Simulation summary

Sr2TiNbO6 in I4/m, #87, ε_biax = +3% in the (001) plane by BLYP → density of states within about 0.2 eV of the Fermi level 0.256 states/eV per atom, energy relative to the unstrained cell 19.58 meV/atom, mean in-plane stress, positive in tension 7.677 GPa
SnGe in R-3m, -3% biaxial strain in the (11-20) plane by MS2 → density of states within about 0.2 eV of the Fermi level 0.163 states/eV per atom, mean Fermi velocity 4.562 10⁵ m/s